r2SCAN meta-GGA run on MgTiIrPt [F-43m] finished: real part of the dielectric function at 633 nm = -0.08, imaginary permittivity ε″ at 633 nm = 17
r2SCAN meta-GGA run on La2CuAg3Sn4 [P-4m2] finished: real part of the dielectric function at 633 nm = -0.47, imaginary permittivity ε″ at 633 nm = 19